* gas-phase dissociation InMe2(NSi2H6) → InMe(NSi2H6) + CH3: PBE0-D3(BJ)//ωB97X-D3(BJ) (remark: not checked against measurements) bond dissociation energy (BDE) at 0 K 2.61 eV
* gas-phase dissociation SiCpMe → SiMe + Cp: CCSD(T)//ωB97X-D3(BJ) (remark: not checked against measurements) bond dissociation energy (BDE) at 0 K 3.02 eV
* splitting of a free SnF₂Br₂ molecule into neutral SnF₂Br and Br fragments: CCSD(T)//ωB97X-D3(BJ) (remark: not checked against measurements) bond dissociation energy (BDE) at 0 K 3.06 eV
* splitting of a free H₂CN molecule into neutral HCN and H fragments, parent molecule: methaniminyl radical: PBE0-D3(BJ)//ωB97X-D3(BJ) (remark: not checked against measurements) bond dissociation energy (BDE) at 0 K 1.32 eV
* gas-phase dissociation GaMeI2 → GaI2 + CH3: B2GP-PLYP-D3(BJ)//ωB97X-D3(BJ) (remark: not checked against measurements) bond dissociation energy (BDE) at 0 K 2.91 eV
* the gas-phase dissociation BBr2I → BBrI + Br: ωB97M-V//ωB97X-D3(BJ) (remark: not checked against measurements) bond dissociation energy (BDE) at 0 K 4.21 eV
* the gas-phase dissociation CH2FCHF → CHF=CHF + H, parent molecule: 1,2-difluoroethyl radical: PBE0-D3(BJ)//ωB97X-D3(BJ) (remark: not checked against measurements) bond dissociation energy (BDE) at 0 K 1.70 eV
* gas-phase dissociation SnCl3(OPh) → SnCl2(OPh) + Cl: PBE0-D3(BJ)//ωB97X-D3(BJ) (remark: not checked against measurements) bond dissociation energy (BDE) at 0 K 3.27 eV
* gas-phase dissociation In(CH2Ph)Cl2 → In(CH2Ph)Cl + Cl: PBE0-D3(BJ)//ωB97X-D3(BJ) (remark: not checked against measurements) bond dissociation energy (BDE) at 0 K 3.68 eV
* gas-phase dissociation GaMe2(NiPr2) → GaMe(NiPr2) + CH3: PBE0-D3(BJ)//ωB97X-D3(BJ) (remark: not checked against measurements) bond dissociation energy (BDE) at 0 K 3.17 eV
* the gas-phase dissociation PH2(NHMe) → PH(NHMe) + H: ωB97M-V//ωB97X-D3(BJ) (remark: not checked against measurements) bond dissociation energy (BDE) at 0 K 3.20 eV
* splitting of a free MoCl₆ molecule into neutral MoCl₅ and Cl fragments: r2SCAN-D4//ωB97X-D3(BJ) (remark: not checked against measurements) bond dissociation energy (BDE) at 0 K 1.71 eV
* the gas-phase dissociation Ca(OH)2 → Ca(OH) + OH: CCSD(T)//ωB97X-D3(BJ) (remark: not checked against measurements) bond dissociation energy (BDE) at 0 K 4.77 eV
* the gas-phase dissociation Rh(OAc)3 → Rh(OAc)2 + OAc: B2GP-PLYP-D3(BJ)//ωB97X-D3(BJ) (remark: not checked against measurements) bond dissociation energy (BDE) at 0 K 3.03 eV
* gas-phase dissociation InMe2(hfac) → InMe(hfac) + CH3, hfac: hexafluoroacetylacetonato: B2GP-PLYP-D3(BJ)//ωB97X-D3(BJ) (remark: not checked against measurements) bond dissociation energy (BDE) at 0 K 2.76 eV
* gas-phase dissociation CuCl(C2Me2) → CuCl + MeC≡CMe, C2Me2: 2-butyne: ωB97M-V//ωB97X-D3(BJ) (remark: not checked against measurements) bond dissociation energy (BDE) at 0 K 1.69 eV
* splitting of a free ReI₅ molecule into neutral ReI₄ and I fragments: ωB97M-V//ωB97X-D3(BJ) (remark: not checked against measurements; far from the other functionals) bond dissociation energy (BDE) at 0 K 1.20 eV
* the gas-phase dissociation B(CO) → B + CO: PBE0-D3(BJ)//ωB97X-D3(BJ) (remark: not checked against measurements) bond dissociation energy (BDE) at 0 K 1.63 eV
* gas-phase dissociation iPrCp → C8H10 (SMILES CC(C)C1=CC=C[C]1) + H, parent molecule: isopropylcyclopentadienyl radical: CCSD(T)//ωB97X-D3(BJ) (remark: not checked against measurements) bond dissociation energy (BDE) at 0 K 4.84 eV
* gas-phase dissociation Mg(tBu)Cl → Mg(tBu) + Cl: CCSD(T)//ωB97X-D3(BJ) (remark: not checked against measurements) bond dissociation energy (BDE) at 0 K 4.82 eV
* gas-phase dissociation MoO2EtCl → MoO2Et + Cl: B2GP-PLYP-D3(BJ)//ωB97X-D3(BJ) (remark: not checked against measurements) bond dissociation energy (BDE) at 0 K 4.46 eV
* gas-phase dissociation GaMe(OMe) → Ga(OMe) + CH3: CCSD(T)//ωB97X-D3(BJ) (remark: not checked against measurements) bond dissociation energy (BDE) at 0 K 0.86 eV
* NbO(NH₂)(g) dissociating to NbO(g) and NH₂(g): r2SCAN-D4//ωB97X-D3(BJ) (remark: not checked against measurements) bond dissociation energy (BDE) at 0 K 3.55 eV
* gas-phase dissociation TiCl3(OEt) → TiCl3 + OEt: ωB97M-V//ωB97X-D3(BJ) (remark: not checked against measurements; a structure keeps a stray imaginary mode) bond dissociation energy (BDE) at 0 K 3.82 eV
* the gas-phase dissociation WF5(OEt) → WF4(OEt) + F: PBE0-D3(BJ)//ωB97X-D3(BJ) (remark: not checked against measurements) bond dissociation energy (BDE) at 0 K 4.92 eV
* gas-phase dissociation SnEt3Cl → SnEt2Cl + C2H5: r2SCAN-D4//ωB97X-D3(BJ) (remark: not checked against measurements) bond dissociation energy (BDE) at 0 K 2.40 eV
* splitting of a free C₂H₅I molecule into neutral CH₃CHI and H fragments, parent molecule: iodoethane: ωB97M-V//ωB97X-D3(BJ) (remark: not checked against measurements) bond dissociation energy (BDE) at 0 K 4.17 eV
* splitting of a free CF₃COOH molecule into neutral CF₂C(O)OH and F fragments, parent molecule: trifluoroacetic acid: r2SCAN-D4//ωB97X-D3(BJ) (remark: not checked against measurements) bond dissociation energy (BDE) at 0 K 4.82 eV
* the gas-phase dissociation GeH2(CF3) → GeH(CF3) + H: CCSD(T)//ωB97X-D3(BJ) (remark: not checked against measurements) bond dissociation energy (BDE) at 0 K 2.31 eV
* homolytic cleavage of the Mo–O bond in gaseous MoO: ωB97M-V//ωB97X-D3(BJ) (remark: not checked against measurements) bond dissociation energy (BDE) at 0 K 5.16 eV
* gas-phase dissociation HfCl(OEt) → HfCl + OEt: B2GP-PLYP-D3(BJ)//ωB97X-D3(BJ) (remark: not checked against measurements; the spin-orbit correction may lower a closed shell slightly too much; spin-contaminated; a structure keeps a stray imaginary mode) bond dissociation energy (BDE) at 0 K 5.52 eV
* the gas-phase dissociation OsI2 → OsI + I: CCSD(T)//ωB97X-D3(BJ) (remark: not checked against measurements; includes a large, rough spin-orbit shift) bond dissociation energy (BDE) at 0 K 3.00 eV